DFT results

| Formula | Space group | Theory | Average of the 3 shortest interatomic distances from the Pb site [Å] |
|---|---|---|---|
| ordered SnPbSe0.5Te1.5 | Pm | rev-vdW-DF2 | 3.082 |